Calculated properties

## amorphous In-Zn oxide (In:Zn = 1:5), Zn atom (bonded to 4 O; 3.56 Å from the defect) at an O vacancy with one H 2.6 Å away (charge +1; as H on metal; the missing O was bonded to 1 In and 3 Zn; the metals nearest to the vacant site are Zn at 2.4 Å, Zn at 2.6 Å, Zn at 2.7 Å, In at 2.9 Å and Zn at 3.1 Å)
r²SCAN results
remark: not checked against measurements; a learned potential made the glass; includes a lasting rearrangement of the glass; without the cell's charged background, about 0.2 eV higher per unit of positive charge; with the core hole its sign may differ
Zn 1s binding energy shift without final-state effects, relative to the Zn average in the defect-free film: 0.24 eV
Zn 1s BE shift (initial state only, same atom, defective minus pristine): 0.05 eV

## low-density non-crystalline InGaZnO4 (mass density 5.53 g/cm³), Zn atom (bonded to 4 O; 3.98 Å from the defect) at an O vacancy with one H 4.3 Å away (charge +1; as H on metal; the missing O was bonded to 3 Ga and 1 Zn; the metals nearest to the vacant site are Ga at 2.1 Å, Zn at 2.2 Å, Ga at 2.4 Å, Ga at 2.5 Å and Ga at 3.1 Å)
r²SCAN results
remark: not checked against measurements; a learned potential made the glass; the structure isn't a minimum in HSE06; without the cell's charged background, about 0.2 eV higher per unit of positive charge; with the core hole its sign may differ
Zn 1s binding energy shift without final-state effects, relative to the Zn average in the defect-free film: 0.23 eV
Zn 1s BE shift (initial state only, same atom, defective minus pristine): 0.21 eV

## amorphous In-Ga-Zn-O (In:Ga:Zn = 5:1:6), Zn atom (bonded to 4 O; 2.74 Å from the defect) at interstitial H (charge -1; as H on metal; nearest metals In at 1.9 Å, In at 2.1 Å, Zn at 2.7 Å, Zn at 2.9 Å and In at 3.1 Å)
r²SCAN results
remark: not checked against measurements; a learned potential made the glass; usually not the lowest form at this charge; without the cell's charged background, about 0.2 eV higher per unit of positive charge; with the core hole its sign may differ
Zn 1s binding energy shift without final-state effects, relative to the Zn average in the defect-free film: 0.07 eV
Zn 1s BE shift (initial state only, same atom, defective minus pristine): 0.16 eV

## a-In-Zn-O (cation ratio In:Zn = 1:3), Zn atom (bonded to 4 O; 3.94 Å from the defect) at two interstitial H from a split H2 (charge 0; as one H on metal and a hydroxyl; the metals nearest to either H are Zn at 1.6 Å, Zn at 1.7 Å, Zn at 2.5 Å, Zn at 2.5 Å and In at 2.7 Å)
r²SCAN results
remark: not checked against measurements; a learned potential made the glass; includes a lasting rearrangement of the glass; with the core hole its sign may differ
Zn 1s binding energy shift without final-state effects, relative to the Zn average in the defect-free film: -0.20 eV
Zn 1s BE shift (initial state only, same atom, defective minus pristine): 0.12 eV

## amorphous In-Ga-Zn-O (In:Ga:Zn = 5:1:3), Zn atom (bonded to 3 O and 1 H; to 4 O without the defect; 1.73 Å from the defect) at an O vacancy holding one H (charge +1; as H on metal; the missing O was bonded to 2 In and 2 Zn; nearest metals Zn at 1.9 Å, Zn at 2.0 Å, In at 2.2 Å, In at 2.4 Å and Ga at 3.3 Å)
r²SCAN results
remark: not checked against measurements; a learned potential made the glass; without the cell's charged background, about 0.2 eV higher per unit of positive charge; with the core hole its sign may differ
Zn 1s binding energy shift without final-state effects, relative to the Zn average in the defect-free film: 0.68 eV
Zn 1s BE shift (initial state only, same atom, defective minus pristine): 0.47 eV

## a-Ga-Zn-O (cation ratio Ga:Zn = 1:5), Zn atom (bonded to 4 O; 3.41 Å from the defect) at an O vacancy (charge 0; the missing O was bonded to 1 Ga and 3 Zn; nearest metals Zn at 1.4 Å, Zn at 1.8 Å, Zn at 1.9 Å, Ga at 3.0 Å and Zn at 3.4 Å)
r²SCAN results
remark: not checked against measurements; a learned potential made the glass; includes a lasting rearrangement of the glass; with the core hole its sign may differ
Zn 1s binding energy shift without final-state effects, relative to the Zn average in the defect-free film: 0.12 eV
Zn 1s BE shift (initial state only, same atom, defective minus pristine): -0.16 eV

## amorphous In-Ga-Zn-O (In:Ga:Zn = 1:1:4), Zn atom (bonded to 5 O; 3.47 Å from the defect) at interstitial H (charge -1; as a hydroxyl; nearest metals Zn at 2.5 Å, In at 2.6 Å, Zn at 2.9 Å, In at 2.9 Å and Zn at 3.4 Å)
r²SCAN results
remark: not checked against measurements; a learned potential made the glass; metals trap two of the electrons, and in HSE06 such forms are almost never as stable as charge +1; includes a lasting rearrangement of the glass; without the cell's charged background, about 0.2 eV higher per unit of positive charge; with the core hole its sign may differ
Zn 1s binding energy shift without final-state effects, relative to the Zn average in the defect-free film: -0.05 eV
Zn 1s BE shift (initial state only, same atom, defective minus pristine): 0.00 eV

## a-Ga-Zn-O (cation ratio Ga:Zn = 1:1), Zn atom (neighbours O at 1.91, 1.94 and 2.03 Å; H at 1.64 Å; nearest metal Zn at 2.99 Å; 1.64 Å from the defect) at an O vacancy with one H 4.0 Å away (charge -1; as H on metal; the missing O was bonded to 2 Ga and 2 Zn; the metals nearest to the vacant site are Ga at 1.3 Å, Zn at 1.8 Å, Zn at 2.1 Å, Zn at 3.2 Å and Zn at 3.4 Å)
r²SCAN results
remark: not checked against measurements; a learned potential made the glass; metals trap two of the electrons; without the cell's charged background, about 0.2 eV higher per unit of positive charge; with the core hole its sign may differ
Zn 1s binding energy shift without final-state effects, relative to the Zn average in the defect-free film: -0.10 eV
Zn 1s BE shift (initial state only, same atom, defective minus pristine): 0.45 eV

## a-Ga-Zn-O (cation ratio Ga:Zn = 1:2), Zn atom (bonded to 4 O; 2.72 Å from the defect) at interstitial H (charge -1; as a hydroxyl; nearest metals Zn at 2.5 Å, Ga at 2.5 Å, Zn at 2.6 Å, Zn at 2.7 Å and Zn at 3.0 Å)
r²SCAN results
remark: not checked against measurements; a learned potential made the glass; metals trap two of the electrons, and in HSE06 such forms are almost never as stable as charge +1; includes a lasting rearrangement of the glass; without the cell's charged background, about 0.2 eV higher per unit of positive charge; with the core hole its sign may differ
Zn 1s binding energy shift without final-state effects, relative to the Zn average in the defect-free film: -0.13 eV
Zn 1s BE shift (initial state only, same atom, defective minus pristine): 0.38 eV

## amorphous In-Zn oxide (In:Zn = 1:2), Zn atom (bonded to 3 O and 1 H; to 4 O without the defect; 1.76 Å from the defect) at an O vacancy with two H 4.3 Å away (charge 0; as two H on metals; the missing O was bonded to 4 In; the metals nearest to the vacant site are In at 2.2 Å, In at 2.7 Å, In at 2.7 Å, In at 2.9 Å and Zn at 3.0 Å)
r²SCAN results
remark: not checked against measurements; a learned potential made the glass; includes a lasting rearrangement of the glass; with the core hole its sign may differ
Zn 1s binding energy shift without final-state effects, relative to the Zn average in the defect-free film: 0.06 eV
Zn 1s BE shift (initial state only, same atom, defective minus pristine): -0.39 eV

## amorphous In-Ga-Zn oxide (In:Ga:Zn = 1:3:6), Zn atom (bonded to 4 O; 3.55 Å from the defect) at an O vacancy (charge 0; the missing O was bonded to 2 Ga and 2 Zn; nearest metals Ga at 1.5 Å, Zn at 1.6 Å, Zn at 2.3 Å, Ga at 2.7 Å and Ga at 3.5 Å)
r²SCAN results
remark: not checked against measurements; a learned potential made the glass; with the core hole its sign may differ
Zn 1s binding energy shift without final-state effects, relative to the Zn average in the defect-free film: 0.33 eV
Zn 1s BE shift (initial state only, same atom, defective minus pristine): -0.02 eV

## a-In-Zn-O (cation ratio In:Zn = 2:1), Zn atom (bonded to 4 O; 3.56 Å from the defect) at an O vacancy (charge 0; the missing O was bonded to 2 In and 1 Zn; nearest metals In at 1.5 Å, In at 1.9 Å, Zn at 2.1 Å, Zn at 3.6 Å and In at 3.6 Å)
r²SCAN results
remark: not checked against measurements; a learned potential made the glass; includes a lasting rearrangement of the glass; with the core hole its sign may differ
Zn 1s binding energy shift without final-state effects, relative to the Zn average in the defect-free film: -0.06 eV
Zn 1s BE shift (initial state only, same atom, defective minus pristine): -0.17 eV

## a-In-Zn-O (cation ratio In:Zn = 1:1), Zn atom (bonded to 3 O; to 4 O without the defect; 2.56 Å from the defect) at interstitial H (charge +1; as a hydroxyl; nearest metals In at 2.6 Å, Zn at 2.6 Å, In at 2.6 Å, In at 2.7 Å and In at 3.2 Å)
r²SCAN results
remark: not checked against measurements; a learned potential made the glass; without the cell's charged background, about 0.2 eV higher per unit of positive charge; with the core hole its sign may differ
Zn 1s binding energy shift without final-state effects, relative to the Zn average in the defect-free film: 0.49 eV
Zn 1s BE shift (initial state only, same atom, defective minus pristine): 0.29 eV

## amorphous In-Ga-Zn-O (In:Ga:Zn = 1:1:2), Zn atom (bonded to 5 O; 3.68 Å from the defect) at an O vacancy holding one H (charge +1; as H on metal; the missing O was bonded to 2 Ga and 1 Zn; nearest metals Ga at 1.8 Å, Zn at 2.2 Å, Ga at 2.9 Å, Zn at 3.1 Å and Zn at 3.2 Å)
r²SCAN results
remark: not checked against measurements; a learned potential made the glass; includes a lasting rearrangement of the glass; without the cell's charged background, about 0.2 eV higher per unit of positive charge; with the core hole its sign may differ
Zn 1s binding energy shift without final-state effects, relative to the Zn average in the defect-free film: -0.34 eV
Zn 1s BE shift (initial state only, same atom, defective minus pristine): -0.09 eV

## amorphous In-Ga-Zn-O (In:Ga:Zn = 2:1:3), Zn atom (bonded to 4 O; 2.70 Å from the defect) at an O vacancy holding two H (charge 0; as two H on metals; the missing O was bonded to 2 In and 2 Zn; nearest metals In at 2.2 Å, In at 2.2 Å, Zn at 2.4 Å, Zn at 3.1 Å and Zn at 3.1 Å)
r²SCAN results
remark: not checked against measurements; a learned potential made the glass; with the core hole its sign may differ
Zn 1s binding energy shift without final-state effects, relative to the Zn average in the defect-free film: 0.29 eV
Zn 1s BE shift (initial state only, same atom, defective minus pristine): 0.07 eV